## Ca2VO4 [I4/mmm]
PBEsol+SOC results
average DOS within approximately ±0.2 eV of the Fermi level: 0.309 states/eV per atom
maximum local spin moment: 0.688 μB
highest atom-resolved orbital moment m_L in absolute value: 0.022 μB

## NpOI [#129]
mBEEF results
remark: doubtful
average DOS within approximately ±0.2 eV of the Fermi level: 1.540 states/eV per atom
electron spin polarization in an energy window around E_F: 100 %

## Mo₂Nb₂CN₃ [#156], pressure: 3 GPa
DFT-PBEsol results
average DOS within approximately ±0.2 eV of the Fermi level: 0.400 states/eV per atom

## Ti₂Sc₃N₄ [#166]
DFT-r2SCAN results
average DOS within approximately ±0.2 eV of the Fermi level: 0.382 states/eV per atom

## NiTaGe [#129]
DFT-r2SCAN results
average DOS within approximately ±0.2 eV of the Fermi level: 0.755 states/eV per atom
total energy with respect to the Pnma structure: 58.06 meV atom⁻¹

## Fe₇Mn [#229]
DFT-PBEsol results
average DOS within approximately ±0.2 eV of the Fermi level: 1.105 states/eV per atom
electron spin polarization in an energy window around E_F: 48.83 %
modulus of rigidity (Hill average): 105.8 GPa
E_Hill: 276.6 GPa
elastic constant C11: 324.7 GPa
elastic constant C12: 197.0 GPa

## GaIr₃C [#221]
DFT-PBEsol results
average DOS within approximately ±0.2 eV of the Fermi level: 0.762 states/eV per atom
modulus of rigidity (Hill average): 47.05 GPa
E_Hill: 133.7 GPa
elastic constant C11: 397.1 GPa
elastic constant C12: 225.9 GPa
elastic constant C44: 30.79 GPa

## BaSrIn2P2 [P-3m1], on the lattice of BaSrAg2P2
DFT-PBEsol results
average DOS within approximately ±0.2 eV of the Fermi level: 0.313 states/eV per atom

## WY₂ [#139], pressure: 2 GPa
r²SCAN+SOC results
average DOS within approximately ±0.2 eV of the Fermi level: 1.295 states/eV per atom
mean Fermi speed: 3.257 10⁵ m/s

## Al₂InBP₄ [#44]
DFT-r2SCAN results
remark: doubtful: the average over energy may be far from the value at the Fermi level itself, and can even change the other way
average DOS within approximately ±0.2 eV of the Fermi level: 0.348 states/eV per atom

## Pt₃Cr [#139], constrained to the CrAu₃ lattice
mBEEF results
average DOS within approximately ±0.2 eV of the Fermi level: 1.494 states/eV per atom
electron spin polarization in an energy window around E_F: 41.03 %
maximum local spin moment: 3.476 μB
expt.: unstrained Pt3Cr (Pm-3m): ordered moment = 2.22 μB (for Cr, 300 K, ordered alloy)

## SnTi₅ [#65]
DFT-HSE06 results
remark: doubtful: the average over energy may be far from the value at the Fermi level itself, and can even change the other way
average DOS within approximately ±0.2 eV of the Fermi level: 0.633 states/eV per atom

## GaSn₃N [#63]
DFT-HSE06 results
average DOS within approximately ±0.2 eV of the Fermi level: 0.345 states/eV per atom

## HfTiRh6 [P4/mmm]
DFT-r2SCAN results
average DOS within approximately ±0.2 eV of the Fermi level: 0.847 states/eV per atom

## Mn₄V₂GeSi [#123]
DFT (LDA) results
average DOS within approximately ±0.2 eV of the Fermi level: 0.846 states/eV per atom

## BiUTe [#129]
rVV10 results
average DOS within approximately ±0.2 eV of the Fermi level: 1.314 states/eV per atom
electron spin polarization in an energy window around E_F: 83.01 %
maximum local spin moment: 2.600 μB